FeNbO4 (Pmma) by the RPA on the spins' coupling (on r2SCAN+U's orbitals) => RPA ferromagnetic stabilization energy -132 meV per magnetic atom